rev-vdW-DF2 run on NO on IrAl(110) with mixed Al/Ir termination, 1.02 nm² cell (remark: lies above a mixture of thinner and denser layers in rev-vdW-DF2) finished: electron work function at a surface coverage of 8.8 nm⁻² = 5.57 eV, adsorbate Bader charge, averaged over the adlayer, at 8.8 adsorbates/nm² = -0.71 e
optB88-vdW//rev-vdW-DF2 run on dissociation step C₂H₆(a) → 2 CH₃(a) on PtSi(011) with an outermost Si layer (cell edges b < a < c) (remark: not checked against measurements) finished: reaction energy with each species adsorbed separately = -1.57 eV
ωB97M-V/SMD//B3LYP-D4 with no outer waters run on aqueous-phase ligand substitution [Ni(H₂O)₆]²⁺ + C₅HF₆O₂⁻ → [Ni(C₅HF₆O₂)(H₂O)₄]⁺ + 2 H₂O, ligand, in any protonation state: hexafluoroacetylacetonate (remark: this method missed its lab check; the method's mean absolute error on like measurements is 8.1 log units) finished: log₁₀ K_bind (25 °C) = 8.4, Δ_rG° at 25 °C = -47.7 kJ/mol
ωB97M-V/SMD//B3LYP-D4 run on aqueous reaction H2O + Si(OH)3(OSiF(OSi(OH)3)2) → Si(OH)4 + Si(OH)3(OSiF(OH)(OSi(OH)3)), undissociated molecules at 1 mol/L in pure water, no explicit solvent (remark: checked against only a few measurements) finished: ΔG_rxn at 25 °C = 7.4 kJ/mol, change in electronic energy on reaction = 39.8 kJ/mol
RPBE//rev-vdW-DF2 run on reaction TaCp(CO)4* → Ta(CO)4* + (Cp)* on Si-terminated TaSi2(10-12) (remark: the surface itself rearranges; DFT didn't follow the whole path) finished: apparent activation energy relative to the gas-phase reactant = 2.14 eV
r2SCAN run on wurtzite gallium nitride, Mg-O pair (Mg_Ga–O_N), charge 0 (remark: such values missed their lab check, which had only other elements) finished: initial-state Ga 2p core-level binding-energy shift relative to the perfect crystal, averaged over 3 atoms 2.5 Å from the defect center = 0.44 eV, initial-state Ga 2p core-level binding-energy shift relative to the perfect crystal, averaged over 2 atoms 3.3 Å from the defect center = -0.15 eV, initial-state Ga 2p core-level binding-energy shift relative to the perfect crystal, averaged over 2 atoms 4.1 Å from the defect center = -0.20 eV
RPBE//rev-vdW-DF2 run on the reaction Co(CH2CHCH2)* → Co* + CH2CHCH2* on Al/Co-terminated CoAl(110) (remark: the program warned about an electronic state; the saddle has no imaginary mode on a rigid slab) finished: intrinsic activation energy of the surface step, from the adsorbed reactant = 0.98 eV
HSE06 + Boltzmann transport with a constant mean free path run on SrMg (#221), r2SCAN structure (remark: the same calculation in r2SCAN missed its lab check) finished: apparent carrier concentration from the magnitude of the mean Hall coefficient at 295 K = 5.94 ×10²² cm⁻³, carrier Hall mobility normalised to a mean free path of 1 nm at 295 K = 0.745 cm2/V·s
ωB97X-D3(BJ) run on gaseous AlMe2(OSiH3), name: dimethyl(siloxo)aluminium finished: q_Hirshfeld(Al) = 0.65 e, Hirshfeld group charge of each methyl ligand = -0.17 e, Hirshfeld charge on the siloxo ligand = -0.31 e
RPBE//rev-vdW-DF2 run on C₂H₅ adsorption on Ru/Si-terminated CsCl-type RuSi(110) (remark: the same calculation in rev-vdW-DF2 missed its lab check) finished: E_f (vs. CH₄(g), H₂(g)) = 1.81 eV
PBEsol + Kubo-Greenwood run on Al3Lu (Pm-3m), antisite disorder, long-range order parameter 0.74, where 1 is ordered and 0 random, atoms at rest, averaged over directions (remark: not checked against measurements) finished: residual (zero-temperature) resistivity = 80.9 micro-ohm cm
r2SCAN run on amorphous InGaZnO4 of low density (5.24 g/cm³), O atom (bonded to 2 In and 1 Zn; to 2 In, 1 Ga and 1 Zn without the defect; 3.57 Å from the defect) at interstitial H (charge +1; as a hydroxyl; nearest metals Ga at 2.4 Å, Zn at 2.4 Å, In at 3.1 Å, Ga at 3.3 Å and Ga at 3.3 Å) (remark: such values missed their lab check; a learned potential made the glass) finished: electric quadrupole coupling constant C_Q of the O-17 nucleus = 5.07 MHz, quadrupolar asymmetry = 0.13
PBEsol + Boltzmann transport with a constant mean free path run on LuRuGe (#62), r2SCAN structure, axes b < a < c (remark: not checked against measurements) finished: transverse orbital magnetoresistance Δρ/ρ at Bλ = 100 T nm (averaged over three axes) = 1.6 %, transverse orbital magnetoresistance Δρ/ρ at Bλ = 1000 T nm (averaged over three axes) = 46 %, longitudinal orbital MR ratio [ρ(B) − ρ(0)]/ρ(0) at Bℓ = 100 T nm, three-axis mean = 0.92 %, longitudinal orbital MR ratio [ρ(B) − ρ(0)]/ρ(0) at Bℓ = 1000 T nm, three-axis mean = 19 %
CCSD(T)//PBE0-D3(BJ) run on gas-phase reaction SiCl3(OH) → SiCl3 + OH (remark: not checked against measurements) finished: BDE_298 = 541.7 kJ/mol
r2SCAN+rVV10 run on a-Al₂O₃ with a surface OH coverage of 7.2 per nm², reaction [C5H7O2]* + Mo(PhEt)2 → [C5H7O2]Mo(PhEt)* + PhEt (Mo(PhEt)2 = bis(ethylbenzene)molybdenum) at a full inhibitor layer of acetylacetone (enol) (bound by Hacac + OH* → C5H7O2* + H2O; 3.6 per nm²), less one molecule per cell,, 1.11 nm² cell (remark: not checked against measurements; a lower path may exist; from a constrained structure, not a true saddle; one patch of a glass that a learned potential made; the slab has a lower form) finished: apparent barrier (transition state vs. separated reactants) = 2.25 eV
transition-state theory on rev-vdW-DF2//r2SCAN+rVV10 run on 4H-SiC (0001̄) surface with the remaining sites H-covered, reaction SiCl3CH3(g) → SiCl2CH3* + Cl* (dissociative adsorption) at two neighbouring top atoms (bare C and bare C), 0.98 nm² cell (remark: r2SCAN+rVV10 missed its lab check on barriers; a spin crossing wasn't calculated) finished: log10 of the rate in s⁻¹ per unoccupied site for gas-phase reactant at 1 Torr crossing the barrier at 1100 °C = -0.3, log10 of the rate in s⁻¹ per unoccupied site for gas-phase reactant at 1 Torr crossing the barrier at 1350 °C = 0.0, log10 of the rate in s⁻¹ per unoccupied site for gas-phase reactant at 1 Torr crossing the barrier at 1600 °C = 0.3, log10(k/s⁻¹) from the adsorbed state at 1100 °C = 9.1, log10(k/s⁻¹) from the adsorbed state at 1350 °C = 9.5